DFT results

According to DFT-HSE06, CsNaTe2 (P63/mmc) has a calculated direct band gap of 1.08 eV.
At the DFT-r2SCAN level, Tm4Y2S9 (P-1) shows a mean atomic volume of 24.7 Å³ per atom.
At the r2SCAN+D4 level, WMo2Se6 (P-62m) shows a mean atomic volume of 22.7 Å³ per atom.
According to G0W0@r2SCAN, before the exciton, CsPH2 (Amm2) has a calculated G0W0 band gap without excitonic effects of 3.91 eV.
According to a fit to the RPA's screening (on r2SCAN's bands), defect chalcopyrite HgIn2Te4 (I-4) has a screening parameter of 1.14 Å⁻¹.
According to DFT-r2SCAN, WTc4N3 (P-6m2) has an elastic shear modulus of 168.2 GPa and a modulus of elasticity of 437 GPa.
According to optB86b-vdW, vacancy-ordered double perovskite Cs2SnCl6 has an E_f of -1.76 eV atom⁻¹.
At the DFT-r2SCAN level, LuAg2Zn (Fm-3m) shows an elastic shear modulus of 11 GPa and a modulus of elasticity of 32 GPa.